Crystal & System & Functional & Remark & Result \\
\hline
In-Zn-O in the amorphous phase (In:Zn at. ratio 5:1) & O atom (bonded to 4 In at 2.14 to 2.21 Å), undefected host, quenched structure no. 6 & HSE06 on r2SCAN geometries & such values missed their lab check; a learned potential made the glass & quadrupole coupling C_Q of ¹⁷O 2.47 MHz \\
amorphous 1:3:2 indium-gallium-zinc oxide & O atom (bonded to 2 Ga and 1 Zn; 3.55 Å from the defect) at interstitial H (charge +1; as a hydroxyl; nearest metals Ga at 2.4 Å, Zn at 2.6 Å, In at 3.0 Å, Ga at 3.1 Å and Zn at 3.3 Å) & DFT-r2SCAN & such values missed their lab check; a learned potential made the glass & quadrupole coupling C_Q of ¹⁷O -3.68 MHz; field-gradient asymmetry η 0.80 \\